Simulation summary

At the r2SCAN+rVV10 level, tetragonal zirconia(100)/Ca₃Ti₂O₇(100) shows a work of separation per unit area of 1.37 J/m2, a closest atomic contact across the interface of 2.08 Å and an interface dipole Δ of 2.22 eV.

According to r2SCAN+rVV10, magnesium chloride (0001)/aluminum arsenide (110) has a work of separation per unit area of 0.15 J/m2, a closest atomic contact across the interface of 3.53 Å and an interface dipole Δ of -0.04 eV.

According to r2SCAN+rVV10, ditantalum nitride (112̄1̄)/lead sulfide (110) (remark: this method failed a lab check: work of separation) has a work of separation per unit area of 2.14 J/m2.

According to r2SCAN+rVV10, CdZnTe₂(100) [zincblende (110)]/tin selenide (010) [Cmcm] has a work of separation per unit area of 0.32 J/m2, a closest atomic contact across the interface of 3.12 Å and an interface dipole Δ of 0.40 eV.

At the r2SCAN+rVV10 level, P4/mbm YB4(100) on P21/m In6S7(101) (remark: this method failed a lab check: work of separation) shows a work of separation per unit area of 1.78 J/m2.

At the r2SCAN+rVV10 level, AuSn₄(010)/palladium monotelluride (101̄1) shows a work of separation per unit area of 1.27 J/m2, a closest atomic contact across the interface of 2.70 Å and a contact potential across the interface of -0.76 eV.

According to r2SCAN+rVV10, nickel monosilicide (111)/TiAlN₂(001) [rock salt (100)] has a work of separation per unit area of 2.99 J/m2, a closest atomic contact across the interface of 1.95 Å and a contact potential across the interface of 2.86 eV.

At the r2SCAN+rVV10 level, platinum dioxide (100)/Ba₂ZnAs₂(010) shows a work of separation per unit area of 1.92 J/m2, a closest atomic contact across the interface of 1.86 Å and an interface dipole Δ of 4.25 eV.

According to r2SCAN+rVV10, calcium pyrotantalate (100)/tetragonal zirconia(001) has a work of separation per unit area of 1.49 J/m2, a closest atomic contact across the interface of 2.09 Å and an interface dipole Δ of 0.65 eV.

According to r2SCAN+rVV10, Cu₂ZnGeTe₄(100)/CaPtO₃(011) has a work of separation per unit area of 1.46 J/m2, a closest atomic contact across the interface of 1.94 Å and an interface dipole Δ of -0.13 eV.

At the r2SCAN+rVV10 level, Zr₃O(0001)/barium orthovanadate (0001) (remark: this method failed a lab check: work of separation) shows a work of separation per unit area of 0.89 J/m2.

According to r2SCAN+rVV10, InGaAs₂(112) [zincblende (110)]/titanium disulfide (0001) has a work of separation per unit area of 0.33 J/m2, a closest atomic contact across the interface of 2.30 Å and an interface dipole Δ of -1.41 eV.